When the gas-phase reaction BiH2Et → BiH + C2H6 is calculated with CCSD(T)//PBE0-D3(BJ) (remark: not checked against measurements; a structure keeps a stray imaginary mode; the products need a change of spin), the activation enthalpy at 298 K (one step) is 145.5 kJ/mol. When HfI4 adsorbed on a full inhibitor layer of butylphosphonic acid (bound by BuPO3H2 + OH* → PC4H10O3* + H2O; 3.3 per nm²), less one molecule per cell, on a-HfO2 slab with 6.7 surface OH per nm² (A = 1.19 nm², P = 10 Pa) is calculated with transition-state theory on ωB97M-V//r²SCAN+rVV10 (remark: not checked against measurements; one patch of a glass that a learned potential made; with estimated vibrations), the log10 of the equilibrium fractional coverage by the intact molecule, ignoring reactions (250 °C) is 0.0. We ran LAK on r²SCAN geometries on a Zn atom (bonded to 4 O; 3.95 Å from the defect) at an O vacancy holding one H (charge -1; as H on metal; the missing O was bonded to 2 In and 2 Ga; nearest metals Ga at 2.1 Å, In at 2.4 Å, Ga at 2.4 Å, In at 2.8 Å and In at 3.2 Å) in amorphous InGaZnO4 cooled from the melt at 270 K/ps (remark: such values missed their lab check; a learned potential made the glass; it may ionize in a larger cell; metals trap two of the electrons, and in HSE06 such forms are almost never as stable as charge +1; includes a lasting rearrangement of the glass) and found that its quadrupole coupling C_Q of ⁶⁷Zn is 7.1 MHz. We ran LAK on r²SCAN geometries on an O atom (bonded to 1 In and 3 Zn; 3.00 Å from the defect) at an O vacancy holding one H (charge -1; as H on metal; the missing O was bonded to 1 In, 1 Ga and 1 Zn; nearest metals Ga at 1.8 Å, Zn at 2.1 Å, In at 2.7 Å, In at 3.0 Å and Zn at 3.0 Å) in non-crystalline In–Ga–Zn oxide with [In]:[Ga]:[Zn] = 5:1:6 (remark: such values missed their lab check; a learned potential made the glass; it may ionize in a larger cell; metals trap two of the electrons, and in HSE06 such forms are almost never as stable as charge +1; includes a lasting rearrangement of the glass) and found that its quadrupole coupling C_Q of ¹⁷O is 1.40 MHz. When the SiHF3 adsorbate on the Si termination of hexagonal MoSi2(10-11) is calculated with optB88-vdW//rev-vdW-DF2 (remark: the same calculation in rev-vdW-DF2 missed its lab check), the adsorption energy (negative if bound) is -0.31 eV and the formation energy (against HF(g), SiH4(g) and H2(g)) is -4.38 eV. We ran PBEsol on HSE06 geometries on a nearest-neighbor O_i–V_Si pair in Si (charge +1, spin 1/2, about C2v symmetry, nucleus: Si with 4 Si at 2.35 to 2.37 Å, 3.63 Å from the atom with the most spin, mean of 4 alike) (remark: another electronic state than HSE06's; the isotropic part lacks core polarization) and found that its isotropic ²⁹Si hyperfine coupling a is -3.97 MHz and its axial ²⁹Si hyperfine coupling b (A∥ = a + 2b) is -1.25 MHz. We ran HSE06 ΔSCF on r²SCAN+rVV10 geometries on a surface Zr atom (bonded to 6 O, and to Cl of the adsorbate; 1.3 Å below the adsorbate-free surface's top heavy atom; one of 3 alike) beside reacted SiH2Cl2 (split into ClH2Si (on O and Zr) and Cl (on Zr)) on clean monoclinic ZrO2(-111) surface (at a coverage of 0.75/nm²) (remark: its lab check passed, but had no case like this; other products may be lower; less sure for a transition metal in a compound) and found that its core-level Zr 3d5/2 binding-energy shift (relative to the substrate's own line) is 0.07 eV. We ran DFT-PBEsol on the vacancy-mediated Al self-diffusion jump in Al8Mo3 (C2/m, no. 12) (initial site Al 4i (NN: Al, 2.68 Å), final site Al 4i (NN: Al, 2.68 Å), 2.68 Å apart, fractional Δr = (-0.05, -0.5, 0.18), unit cell with β = 101°) (remark: not checked against measurements) and found that its energy barrier is 0.26 eV and its energy barrier of the reverse jump is 0.77 eV.